DFT-r2SCAN predicts that Ca3Hf2PbO9 (P-3m1) has a hole mass (harmonic mean over directions) of 1.412 m_e.
DFT-HSE06 predicts that MgCaSrAsP (#36) has a hole mass (harmonic mean over directions) of 0.363 m_e, a highest zone-centre vibration of the computed cell of 310.5 cm⁻¹ and an energy of mixing from SrCaMgP2 and SrCaMgAs2 in the Cmc21 structure of 2.963 meV/atom.
DFT-r2SCAN gives B5N2P2As (I-4m2) a hole mass (harmonic mean over directions) of 0.279 m_e.
AM05 predicts that Li2GeN2 (#139) has a hole mass (harmonic mean over directions) of 1.163 m_e, a shear modulus (Hill average) of 10.55 GPa, a Young's modulus (Hill average) of 29.20 GPa, an elastic constant C11 of 58.10 GPa and an elastic constant C12 of 17.66 GPa.
DFT (LDA) predicts that AlInSe2 (#9) (remark: doubtful: it relaxed to a cell whose proportions differ from the given one's by over 8%) has a hole mass (harmonic mean over directions) of 0.494 m_e.
r2SCAN+D3(BJ) predicts that SnZr2Se3S3 (P1) has a hole mass (harmonic mean over directions) of 0.633 m_e.
r2SCAN+D3(BJ) gives PtSe2O8 (#12) (remark: doubtful: two programs disagree under rVV10) a hole mass (harmonic mean over directions) of 4.187 m_e.
DFT-PBEsol gives Bi4O2S2TeSe (#8) a hole mass (harmonic mean over directions) of 0.533 m_e.
DFT-PBEsol predicts that CsK3Se2 (P-4m2) has a hole mass (harmonic mean over directions) of 1.989 m_e, a shear modulus (Hill average) of 6.32 GPa, a Young's modulus (Hill average) of 16.78 GPa, an elastic constant C11 of 25.24 GPa and an elastic constant C12 of 13.37 GPa.
PBEsol+D3(BJ) gives chalcopyrite zinc silicon nitride a hole mass (harmonic mean over directions) of 1.139 m_e.
DFT-r2SCAN predicts that Ba5SnS6 (C2/m) (remark: doubtful) has a hole mass (harmonic mean over directions) of 1.710 m_e.
TM gives RhLiSe2 (#166) a hole mass (harmonic mean over directions) of 1.984 m_e.